## Zr2Be4H3 (zirconium beryllium hydride) (P-6m2, hexagonal)
GGA-PBE results
bulk modulus B: 134 GPa

## Sr-Mg-Ag compound SrMgAg (Pnma, orthorhombic)
GGA-PBE results
bulk modulus B: 32 GPa

## BiScSe3 (bismuth scandium selenide) (Pnma, orthorhombic)
r2SCAN+rVV10 results
bulk modulus B: 40 GPa

## CaCuN (calcium copper nitride) (P42/mmc, tetragonal)
r²SCAN results
bulk modulus B: 103 GPa

## Cs2ScTaTe6 (Fm-3m)
r²SCAN results
bulk modulus B: 40 GPa

## Cs3NaPb8O18 (cesium sodium lead oxide) (C2/m, monoclinic)
r2SCAN+rVV10 results
bulk modulus B: 68 GPa

## Lu-Mg-Cu compound LuMgCu (P-62m, hexagonal), ISPIN = 1
r²SCAN results
bulk modulus B: 69 GPa

## Os3As2P4 (P2/m)
r²SCAN results
bulk modulus B: 207 GPa

## Tb-Hf-Ni compound TbHf3Ni4 (Pmm2, orthorhombic)
r²SCAN results
bulk modulus B: 128 GPa

## ScRhPdSb (scandium rhodium palladium antimonide) (F-43m, cubic)
r²SCAN results
bulk modulus B: 147 GPa

## La-Zn compound LaZn3 (Cmcm, orthorhombic)
GGA-PBE results
bulk modulus B: 61 GPa

## BaMg2Al2N4 (barium magnesium aluminum nitride) (P4/m, tetragonal)
GGA-PBE results
bulk modulus B: 123 GPa

## RbAuI3 (rubidium gold iodide) (C2/m, monoclinic)
r2SCAN+rVV10 results
bulk modulus B: 15 GPa

## MoRe5B2 (molybdenum rhenium boride) (Cm, monoclinic), ISPIN = 1
r²SCAN results
bulk modulus B: 375 GPa

## W-Tc-Be compound W2TcBe3 (P63/mmc, hexagonal)
r²SCAN results
bulk modulus B: 237 GPa

## NiPtSi (nickel platinum silicide) (Pnma, orthorhombic)
r²SCAN results
bulk modulus B: 219 GPa